CuPt (P4/mmm) / PBEsol / e-ph resistivity at 300 K (I ∥ ab) 6.753 μΩ·cm / phonon contribution to the c-axis resistivity at 300 K 6.798 μΩ·cm / electron-phonon coupling parameter 0.276 / average distance an electron travels between collisions at 300 K 13.36 nm
HgZnTe2 (Pmc21) / HSE06 / computed E_g (direct) 0.966 eV
CdMg2Se5Zn2 (I-4m2) / r2SCAN+D3(BJ) (remark: doubtful: it includes the strain energy of another functional's geometry) / formation enthalpy -1.05 eV per atom
BaSrFe2C6 (Fm-3m), on the lattice of BaSrFe2O6 / PBEsol / lowest optical phonon frequency at Γ (imaginary shown as negative) -237.0 1/cm
K2NiF4-type dicalcium silicate, +2% biaxial strain in the (100) plane, other dimensions held / rigid-ion Morse (force field) / E_strained − E_unstrained 10.06 meV per atom / mean in-plane normal stress in the tension-positive convention 6.930 GPa
AlC2Nb5 (P-6m2) / PBEsol+DMFT / computed energy band gap 0.00 eV
MoTe4V (P-6m2) / r2SCAN0 / computed energy band gap 1.16 eV
TiP-type zirconium monophosphide / SCAN / density of electronic states g(E) within roughly 0.2 eV on either side of the Fermi level 0.291 states/eV per atom
CdK2O4Zr (I-4) / r2SCAN (remark: without LO-TO splitting) / maximum zone-center phonon frequency (no LO-TO splitting) 718 1/cm
As2BrClSr4 (P2/m), +2% biaxial strain in the (100) plane, other dimensions held / HISS / computed energy band gap 2.23 eV
Pb5S2Se3 (R-3m) / PET-OMAD-S (machine-learned potential) / lowest optical phonon frequency at Γ (imaginary shown as negative) 30.84 1/cm
GeSe3Sn2 (P3m1) / PBEsol / mean atomic volume 24.7 Å³ per atom